{"compound": "MnPd12Au3", "space_group": "P4/mmm", "system": "neutral Pd vacancy (site 2 of 5), 32-atom cell", "method": "DFT-r2SCAN", "avg. 1NN radial relaxation around the defect (+ outward, − inward) [Å]": -0.027, "greatest distance moved by any host atom [Å]": 0.043}
{"compound": "Ba3Ge2Si2", "space_group": "Immm, No. 71", "system": "neutral vacant Si site (Va_Si), supercell of 35 atoms", "method": "DFT-r2SCAN", "avg. 1NN radial relaxation around the defect (+ outward, − inward) [Å]": 0.125, "greatest distance moved by any host atom [Å]": 0.246}